Computed values

Q: What does r2SCAN+rVV10 give for the polar Pca2₁ phase of ZrO2 with 12.5 cat.% Ga and compensating vacancies on 3.12% of O sites (clamped to the polar phase's (111) plane at +2% biaxial strain, in its own lowest orientation, one quasi-random Zr28Ga4O62 cell) (remark: the best-oriented polar phase is strongly distorted)?
A: The mean net Bader charge of Ga is 2.00 e, the mean net Bader charge of Zr is 2.68 e and the mean net Bader charge of O is -1.34 e.

Q: What does r2SCAN+rVV10 give for wurtzite-type GaN with calcium substituted on 8.33% and titanium on 8.33% of the cation sites ((0001) film at 0% biaxial strain, one quasi-random Ga40Ca4Ti4N48 cell)?
A: The mean net Bader charge of Ga is 1.65 e, the mean net Bader charge of Ca is 1.45 e, the mean net Bader charge of Ti is 2.05 e and the mean net Bader charge of N is -1.67 e.

Task: estimate the r2SCAN+rVV10 result for Ga,V:HfO2, orthorhombic Pbcn, 9.38% Ga + 9.38% V on cation sites (stress-free, one quasi-random Hf26Ga3V3O64 cell).
Answer: mean net Bader charge of Ga 2.04 e, mean net Bader charge of Hf 2.73 e, mean net Bader charge of V 2.38 e and mean net Bader charge of O -1.32 e

Task: estimate the r2SCAN+rVV10 result for layered hexagonal (held flat) GaN with Ca on 16.7% of the cation sites and Si on 16.7% of the cation sites (clamped to the wurtzite phase's (0001) plane at +2% biaxial strain, one quasi-random Ga32Ca8Si8N48 cell).
Answer: mean net Bader charge of Ga 1.66 e, mean net Bader charge of Ca 1.42 e, mean net Bader charge of Si 3.10 e and mean net Bader charge of N -1.86 e

Task: estimate the r2SCAN+rVV10 result for Ga,V-codoped polar orthorhombic ZrO2 (Pca2₁) with 9.38% Ga and 9.38% V on the cation sites (stress-free, one quasi-random Zr26Ga3V3O64 cell) (remark: the polar phase is strongly distorted).
Answer: mean net Bader charge of Ga 2.01 e, mean net Bader charge of Zr 2.69 e, mean net Bader charge of V 2.35 e and mean net Bader charge of O -1.30 e

Q: What does r2SCAN+rVV10 give for h-BN-like GaN with 16.7% In substitution on the cation sublattice, layers constrained to be planar (clamped to the wurtzite phase's (0001) plane at +3% biaxial strain, one quasi-random Ga40In8N48 cell)?
A: The mean net Bader charge of Ga is 1.69 e, the mean net Bader charge of In is 1.65 e and the mean net Bader charge of N is -1.69 e.

Q: What does r2SCAN+rVV10 give for the polar Pca2₁ phase of Hf0.5Zr0.5O2 with 12.5 cat.% Ga and compensating vacancies on 3.12% of O sites (clamped to the polar phase's (001) plane at 0% biaxial strain, in its own lowest orientation, one quasi-random Hf14Zr14Ga4O62 cell)?
A: The mean net Bader charge of Ga is 2.00 e, the mean net Bader charge of Hf is 2.72 e, the mean net Bader charge of Zr is 2.68 e and the mean net Bader charge of O is -1.35 e.

Task: estimate the r2SCAN+rVV10 result for wurtzite-type GaN with lithium substituted on 16.7% and tantalum on 16.7% of the cation sites (stress-free, one quasi-random Ga32Li8Ta8N48 cell).
Answer: mean net Bader charge of Ga 1.65 e, mean net Bader charge of Li 0.88 e, mean net Bader charge of Ta 2.50 e and mean net Bader charge of N -1.66 e

Task: estimate the r2SCAN+rVV10 result for wurtzite-type GaN with magnesium substituted on 8.33% and zirconium on 8.33% of the cation sites ((0001) film at 0% biaxial strain, one quasi-random Ga40Mg4Zr4N48 cell).
Answer: mean net Bader charge of Ga 1.66 e